DFT results

At the optB88-vdW level, Pt₄AgTi₃Cu₂ intermetallic (Pmmm) (remark: doubtful: it includes the strain energy of another functional's geometry) shows an energy of mixing ΔE_mix (reference states: Pt₄AgCu₅ and Pt₄AgTi₅, both in space group Pmmm) of -97.13 meV/atom.